Q: What does harmonic transition-state theory on r²SCAN+rVV10//rev-vdW-DF2 give for the reaction N2H4* → 2 NH2* on Rh(111) precovered with 1.9 (MeCp) per nm² (1.57 nm² cell) (remark: the same calculation in rev-vdW-DF2 missed its lab check on clean surfaces' barriers; the slab's lower magnetic state isn't used)?
A: The log10 of the forward rate constant in s⁻¹ (200 °C) is 8.3, the log10 of the forward rate constant in s⁻¹ (300 °C) is 9.0, the log10 of the forward rate constant in s⁻¹ (400 °C) is 9.5 and the log10 of the backward rate constant in s⁻¹ (300 °C, per site at unit coverages) is -3.8.

Task: estimate the r²SCAN+rVV10 result for the reaction Na-O + H2 → Na-H + H-O of one molecule with one Na-O bond in amorphous Na2Si2O5 (at one 2.24 Å bond picked as typical, with the attacked Na bonded to 5 O, and the leaving O to 1 Si and 3 Na at angles of 86°, 116° and 120° to the bond) (remark: a learned potential made the glass; other bonds change too; rough, as the saddle's unstable mode wasn't resolved; the attacked bond doesn't fully break; includes a lasting rearrangement of the glass).
Answer: zero-point correction to the transition-state energy (relative to the free gas and the empty glass) 0.09 eV

Q: What does DD-r²SCAN give for the H_i–W_Hf pair in monoclinic HfO2 (#14) (spin-polarized, total moment 2 μB at charge state -1 and 1 μB at charge state -2, not the lowest-energy structure but a metastable one at charge state -2) (remark: the host also self-traps holes; such values missed their lab check)?
A: The emission width at 0 K (hole capture at charge -2) is 0.52 eV.

Task: estimate the harmonic transition-state theory on optB88-vdW//rev-vdW-DF2 result for the reaction Co(iPr-dad)2* → Co(iPr-dad)* + iPr-dad* on Si-terminated CoSi2(111) precovered with 6.1 H per nm² (1.49 nm² cell, iPr-dad: 1,4-diisopropyl-1,4-diazabutadiene) (remark: the same calculation in rev-vdW-DF2 missed its lab check on clean surfaces' barriers; a structure isn't fully relaxed; any barrier to entering the layer is left out; may be too fast, as any rise to the separated fragments isn't counted).
Answer: log10 of the reaction probability per collision from the gas (300 °C, if the layer doesn't block it) -3.6